r2SCAN+rVV10 predicts that a top Sc atom (originally bonded to 5 O) carrying 1 OCH3 (the surface has 1 H on its O atoms) on bare bixbyite Sc2O3(111) (1.67 nm² cell) has a Bader charge of the Sc atom of 2.07 e, an overall QTAIM (Bader) charge of the ligands of -0.76 e, a Sc atom outward displacement of -0.06 Å, a shortest scandium–surface bond length of 2.00 Å and a residual coordination number of the Sc atom to the surface of 4.